Computed values

Compound; Symmetry; System; Method; Remark; Result
Mo; Im-3m, no. 229; substitutional Ni on the Mo site at the maximum of the generalized stacking fault energy (GSFE) curve for 1/2[11-1] slip on the (112) plane; r2SCAN; -; "Bader charge of Ni at the site nearest the fault plane -0.58 e; d_min(Ni–X) at the site nearest the fault plane, X = any neighboring atom 2.543 Å; Q_Bader(Ni), far from the fault -0.46 e; Ni nearest-neighbour distance far from the fault plane 2.732 Å; ΔV_rel at a site remote from the fault plane -4.1 Å^3"
threefold-coordinated Ga atom with one dangling bond and three N neighbours, near the interface between SiO2 and the polar faces of GaN; -; 0.7 Å into the GaN from interface 1, the Ga face, (0001), of GaN against SiO2, total charge 0, reaction: Ga• + H2 → Ga-H + H; r2SCAN + transition-state theory with a kT/h prefactor; "one path at one site in one model; the released atom ends up bonded, not free; not checked against measurements"; "log10 kf (kf in s⁻¹, ZPE-corrected) at 125 °C 3.9; log10 kf (kf in s⁻¹, ZPE-corrected) at 400 °C 7.8"